Compound; Space group; System; Method; Remark; Result
strontium yttrium oxide (SrY3O5); #63; -; r2SCAN+rVV10; -; magnetization M 0.00 Bohr magnetons per atom
rubidium silver hafnium telluride (Rb2Ag2HfTe4); #132; -; r²SCAN; -; mean atomic volume 35.6 Å³/atom
ReHg7P16; Amm2; -; HSE06; -; calculated electronic band gap 0.00 eV
GeS3Si; #1; -; r²SCAN; -; magnetization M 0.00 Bohr magnetons per atom
silver titanium tin sulfide (Ag12Ti5SnS18); #143; -; r2SCAN+rVV10; -; "crystallographic density D_x 5.19 g/cm3; decomposition energy (negative if stable) 36 meV atom⁻¹; atomisation energy per atom 4.07 eV/atom"
Ba2Ca2H5RbS4Sr2; #139; -; r²SCAN; -; r2SCAN-calculated ε_inf 3.97
BeGa2O4; Pnma; interstitial H; the study of a defect in DD-RSH-CAM (with r2SCAN+rVV10's lattice and size correction); -; "depth of the hydrogen interstitial donor level below the conduction band edge, from DD-RSH-CAM 0.90 eV; defect acceptor level above the VBM (DD-RSH-CAM) 6.13 eV; min(E_T − E_V, E_C − E_T) for the deepest defect level in DD-RSH-CAM 0.90 eV; DD-RSH-CAM formation energy of H_i⁺ at the VBM referenced to H2 gas -3.04 eV"
MnO6SeSr; #149; -; r2SCAN+U; -; compression modulus 118 GPa
cesium copper molybdenum oxide (CsCuMo3O10); #62; -; r2SCAN+U; -; compression modulus 63 GPa
NbBi intermetallic; #82; -; r²SCAN; -; formation energy 0.04 eV/atom
In3SbSe3; Pm; -; r2SCAN+rVV10; -; mean atomic volume 31.9 Å³/atom
C3NScTi3; #160; -; r²SCAN; -; "rigidity modulus 182 GPa; elastic modulus (E) 439 GPa"
Lu3TaO7; P-1; -; r²SCAN; -; compression modulus 178 GPa
Mg17Zn12 intermetallic; #217; (211) surface plane; r²SCAN; -; specific surface energy 0.84 J m⁻²
actinium magnesium hafnium telluride (Ac2MgHfTe6); #14; -; r2SCAN+rVV10; -; compression modulus 48 GPa
Co3IrPd4 intermetallic; #99; (001) surface plane, slab: large; r²SCAN; -; ΔE_O* (r2SCAN) 1.20 eV
molybdenum oxide (MoO3); #43; -; r²SCAN; -; compression modulus 31 GPa
lithium samarium iron oxide (LiSm2FeO6); #14; -; r2SCAN+U; 4f moments left out; "max. atomic moment 2.67 Bohr magnetons; saturation magnetic polarisation J_s 0.00 T; energy change from FM to the most stable non-FM ordering -4 meV per magnetic atom"
potassium platinum oxide (K3PtO4); #58; -; r²SCAN; -; "max. atomic moment 0.85 Bohr magnetons; saturation magnetic polarisation J_s 0.00 T; energy change from FM to the most stable non-FM ordering -8 meV per magnetic atom"
TiRuIrGa intermetallic; #216; -; r²SCAN; -; compression modulus 249 GPa
Sr7Mg2Sb2Te6; P-3m1; (10-13) surface; r2SCAN+rVV10; -; specific surface energy 0.64 J m⁻²
strontium vanadium oxide (SrV2O5); #59; (111) surface plane; r²SCAN; -; specific surface energy 0.84 J m⁻²
enargite-type Cu3PSe4; -; (110) surface plane; r²SCAN; -; valence band maximum below the vacuum level 4.82 eV
Pd3Au3Zn2Al4 intermetallic; #164; (11-20) surface plane; r²SCAN; -; E_vac − E_F 4.81 eV